{"formula": "α-cristobalite SiO2(101) at a hydroxyl coverage of 4.9 nm⁻² (one OH per silanol Si)", "case": "reaction O-H* + InCl3 → O-InCl2* + HCl (first ligand exchange), 1.63 nm² supercell", "xc": "r2SCAN+rVV10", "slab HOMO energy vs. vacuum after reaction (any gas-phase product removed) [eV]": -8.12, "E_LUMO − E_vac of the slab after reaction, with any gaseous byproduct removed [eV]": -3.01, "change in outward dipole moment per cell from the pre-reaction to the post-reaction surface (any gaseous product removed) [e Å]": -0.30}
{"formula": "(2×1)-reconstructed Si(100) surface with each dimer atom capped by a single H", "case": "etch step (*Si)2(*SiH)SiH + HCl(g) → (*Si)(*SiH)SiHCl + *SiH (HCl breaking the Si-Si back bond; biaxially strained by +2%), 1.23 nm² surface cell", "xc": "r2SCAN+rVV10", "remark": "its k-points omit Γ, so the gap may be too wide", "vacuum-referenced highest occupied eigenvalue of the slab prior to the step [eV]": -5.44, "lowest unoccupied level of the slab relative to the vacuum level before reaction [eV]": -3.79}
{"formula": "β-Si3N4(0001) (6.0 NH2 nm⁻², 6.0 NH nm⁻²) covered with 2.7 nm⁻² of adsorbed HF", "case": "1.50 nm² surface cell", "xc": "HSE06//r2SCAN+rVV10", "slab VBM vs. vacuum [eV]": -5.36, "CBM of the slab vs. vacuum [eV]": -0.71}